Computed values

According to ωB97M-V/SMD//B3LYP-D4, the second transition state in the aqueous cleavage of the Al-N bond of AlF2(H2O)-NHAl(OH)2(H2O) (a cluster model of AlN) by HF2⁻ (3 further explicit waters, etchant at 1 mol/L, a path on which the metal first binds the new group; at this point: Al-F forms) has a bond order (Wiberg) of the Al–N linkage to the departing fragment of 0.40, a central Al atomic charge (IAO) of 1.53 e, an intrinsic atomic orbital (IAO) charge of the departing nitrogen of -1.05 e and a Wiberg bond index of the forming Al–F bond of 0.10.